{"compound": "the reaction Ru(C2H5)* → Ru* + C2H5* on Ru(10-15)", "method": "harmonic transition-state theory on r2SCAN+rVV10//rev-vdW-DF2", "remark": "the same calculation in rev-vdW-DF2 missed its lab check on barriers", "log10 of the forward rate constant in s⁻¹ (200 °C)": 7.0, "log10 of the forward rate constant in s⁻¹ (300 °C)": 8.1, "log10 of the forward rate constant in s⁻¹ (400 °C)": 8.8, "log10 of the backward rate constant in s⁻¹ (300 °C, per site at unit coverages)": 9.0}
{"compound": "reaction MoCp(CO)(NO)* → MoCp(CO)* + NO* on Mo(321)", "method": "harmonic transition-state theory on rev-vdW-DF2", "remark": "this method missed its lab check on barriers; the barrier may be far too high, as the path may not begin at the reactant's lowest pose", "log10 of the forward rate constant in s⁻¹ (200 °C)": 6.2, "log10 of the forward rate constant in s⁻¹ (300 °C)": 7.5, "log10 of the forward rate constant in s⁻¹ (400 °C)": 8.3, "log10 of the backward rate constant in s⁻¹ (300 °C, per site at unit coverages)": 4.4}